First-principles data

Q: What does PET-MAD-S 1.6+D3(BJ) (machine-learned potential) give for BSF [P3m1]?
A: The V/N is 13.7 Å³ per atom.

Q: What does PET-OMAD-S (machine-learned potential) give for triclinic ZnTlAlSe<sub>3</sub>Te [P1]?
A: The V/N is 26.9 Å³ per atom.

Task: estimate the r²SCAN result for hexagonal CuAg<sub>3</sub> [P-6m2] (remark: doubtful).
Answer: average band velocity magnitude at E<sub>F</sub> 12.85 10⁵ m/s

Task: estimate the PET-OMat-S (machine-learned potential) result for L21 HfRu<sub>2</sub>Sn.
Answer: V/N 16.7 Å³ per atom

Task: estimate the r²SCAN result for tetragonal Ga<sub>2</sub>PSb [I-42d].
Answer: V/N 24.1 Å³ per atom

Q: What does SevenNet-0+D3(BJ) (machine-learned potential) give for monoclinic CaZn<sub>2</sub>H<sub>3</sub>O<sub>3</sub>F<sub>3</sub> [Cm]?
A: The energy relative to the composition-weighted average of CaHOF and ZnHOF in their R3m forms is 0.448 meV atom⁻¹.

Task: estimate the r²SCAN result for rhombohedral Al<sub>7</sub>P<sub>6</sub>As [R3m].
Answer: hole effective mass (harmonic mean over directions) 0.426 m₀

Q: What does TPSS give for tetragonal PtFe<sub>2</sub>Pd [P4/mmm] (remark: doubtful: it includes the strain energy of another functional's geometry)?
A: The energy relative to the composition-weighted average of PtPd<sub>3</sub> and PtFe<sub>3</sub> in their Pm-3m forms is -102.7 meV atom⁻¹.